Calculations on ZnCuAgSiTe4 [I-4, no. 82] (spin polarization neglected) with DFT-HSE06 yield a computed E_g (direct) of 1.46 eV and a mass per unit volume of 5.64 g/cm^3. Calculations on HfSi2O6 [C2/c, no. 15] with DFT-r2SCAN yield a computed E_g (direct) of 6.34 eV. With DFT-HSE06, we obtain for MgTl2Cl4 [Cmce, no. 64] a computed E_g (direct) of 5.00 eV and a bandgap calculated with spin–orbit coupling (SOC) of 4.56 eV. Calculations on double perovskite RuLa2NaO6 with DFT-HSE06 yield a computed E_g (direct) of 2.82 eV. Measurements on Bi2Te3 (R-3m) find a smallest direct gap of 0.18 eV. With DFT-HSE06, we obtain for rhombohedral dibismuth tritelluride a computed E_g (direct) of 0.86 eV. With DFT-HSE06, we obtain for zinc tellurite [Pbca, no. 61] a computed E_g (direct) of 4.91 eV. Calculations on SnBa2Te3 [Pnma, no. 62] with DFT-HSE06 yield a computed E_g (direct) of 1.39 eV. With DFT-HSE06, we obtain for Li2SrSnO4 [I-42m] a computed E_g (direct) of 4.53 eV. Calculations on MgHgCd2Te4 [I-42m] with DFT-HSE06 yield a computed E_g (direct) of 1.60 eV. Calculations on ZnMgCaAs2 [P3m1, no. 156] with DFT-HSE06 yield a computed E_g (direct) of 1.56 eV and a bandgap calculated with spin–orbit coupling (SOC) of 1.45 eV. Calculations on K3SbO4 [P2/c, no. 13] with r2SCANh yield a computed E_g (direct) of 3.73 eV, a bandgap calculated with spin–orbit coupling (SOC) of 3.60 eV, a mass per unit volume of 3.92 g/cm^3 and an E_compound − E_competing phases of 37 meV per atom. Calculations on Al4GeO8 [C2/m, no. 12] with DFT-HSE06 yield a computed E_g (direct) of 5.99 eV and a bandgap calculated with spin–orbit coupling (SOC) of 5.93 eV.